DFT results

Calculations on a Ge atom (bonded to 3 Si at 2.41 to 2.46 Å; 3.5 Å from the defect's centre; 0.5 Å into the Si0.5Ge0.5 from the interface) at a Si vacancy (charge -2; 2.0 Å into the Si from the interface) in a stack of coherently strained Si0.5Ge0.5 on (001) silicon with r²SCAN ΔSCF on HSE06 geometries (remark: atoms' shifts narrowly missed their lab check; one small model of the interface) yield a Ge 2p CLS vs. the mean BE in the defect-free Si0.5Ge0.5 interior of -1.04 eV. Calculations on a Ge atom (bonded to 4 Ge at 2.43 to 2.46 Å; 2.8 Å from the defect's centre; 8.0 Å into the Ge from the interface) at interstitial H (charge -1; 7.8 Å into the Ge from the interface) in a stack of GeO2/Ge(001) interface with r²SCAN ΔSCF on HSE06 geometries (remark: atoms' shifts narrowly missed their lab check; one small model of the interface) yield a Ge 2p core-level shift relative to the same atom in the defect-free structure of -0.38 eV.